Computed values

When an O atom (bonded to 2 In and 1 Ga at 1.91 to 2.07 Å) in non-crystalline InGaZnO4 (quenched sample no. 5, free of defects) is calculated with r2SCAN (remark: such values missed their lab check; a learned potential made the glass), the ¹⁷O quadrupole coupling constant (C_Q) is 6.13 MHz and the asymmetry parameter of the nuclear quadrupole interaction is 0.29.